Computed values

According to ωB97M-V//r²SCAN+rVV10, the reaction Mo(CO)6 → Mo(CO)5* + CO on methylated a-SiO2 (SiOCH model) with 2.8 Si-CH3 and 1.4 OH per nm² (1.45 nm² cell) (remark: not checked against measurements; one patch of a glass that a learned potential made; the slab may have a lower form) has an energy of the adsorbed products relative to the separated reactants of 0.28 eV, a ΔE_rxn (separated reactants → separated products) of 0.44 eV and a byproduct desorption energy, E_des of 0.17 eV.
According to r²SCAN+rVV10//rev-vdW-DF2, the acac-release step SiH3OC(CH3)(CHC(CH3)(O))* ⟶ acac* + SiH3* at the Mo(321) surface (acac: acetylacetonate) (remark: not checked against measurements; a lower, chelated state may have been missed) has a reaction energy for separately adsorbed reactants and products of -1.56 eV.
At the optB88-vdW//rev-vdW-DF2 level, *CO2 → *CO + *O on Mo3Si(110) (Si-terminated) (remark: not checked against measurements) shows a reaction energy for separately adsorbed reactants and products of -1.21 eV.
According to HSE06-D3(BJ)//r²SCAN+rVV10, the reaction O-[C6H11]* + Hf(NMe2)4 → O-Hf(NMe2)3* + [C6H11]NMe2 (Hf(NMe2)4 = tetrakis(dimethylamido)hafnium) at a full inhibitor layer of 3-hexyne (bound by hexyne + H* → C6H11*; 2.8 per nm²), less one molecule per cell, on Cu2O(100) slab with 5.6 bridge-bonded OH per nm² (native Cu oxide model) (1.43 nm² cell) (remark: not checked against measurements; other bonds change too; the separated products may be too high) has a ΔE_rxn (separated reactants → separated products) of 0.96 eV.
According to r²SCAN+rVV10, the reaction Si-O + HBr → Si-Br + H-O of one molecule with one Si-O bond in organosilicate glass (SiCOH) with CH3/Si = 2/3 (Si27C18O45H54 model) (at one 1.61 Å bond picked as typical, with the attacked Si bonded to 4 O, and the leaving O to 2 Si at an angle of 145° to the bond) (remark: this method missed its lab check on reaction energies; the glass is a bond-switching model) has an energy change on reaction, starting from the free gas and the gas-free glass (negative when favoured) of 0.57 eV.
According to r²SCAN+rVV10//rev-vdW-DF2, *CH3NC(CH3)NC + *O → *CH2NC(CH3)NC + *OH on Rh(111) (remark: not checked against measurements; the slab's lower magnetic state isn't used) has a reaction energy for separately adsorbed reactants and products of 0.00 eV.
At the RPBE//rev-vdW-DF2 level, the reaction Ir(hfac)* + O* → Ir* + CF3C(O)2CHC(CF3)O* on Ir(111) (hfac: hexafluoroacetylacetonate) (remark: this method puts whole depositions too far uphill) shows a reaction energy for separately adsorbed reactants and products of 1.70 eV.
According to rev-vdW-DF2, SiCl* dissociation to Cl* and Si* on the Si-terminated (112) surface of tetragonal MoSi2 (remark: not checked against measurements; the surface itself rearranges) has a reaction energy for separately adsorbed reactants and products of -0.59 eV.